## aqueous oxidation of the Si-Sb bond of SiF3-SbH2 (a cluster model of antimony-doped silicon) by HO2⁻, 3 additional explicit water molecules, 1 M etchant, stepwise oxidation
ωB97M-V/C-PCM//B3LYP-D4 results
remark: this method missed its lab check; no saddle was found, so a constrained structure stands in for it
Gibbs free energy of the first transition state (Si-O bond formation) relative to the separated reactants at 25 °C: 22.9 kJ mol⁻¹

## Si-H cleavage, Si(GeH3)3-H cluster for SiGe, HF2⁻ with NH4⁺, aqueous, microsolvated by 3 additional H2O, c(preassociated etchant) = 1 mol/L, associative path
ωB97M-V/C-PCM//B3LYP-D4 results
remark: this method missed its lab check; no saddle was found, so a constrained structure stands in for it
Gibbs free energy difference ΔG at 25 °C of transition state 1 (Si-F formation accompanied by H transfer) with respect to the sum of the isolated reactants: 77.3 kJ mol⁻¹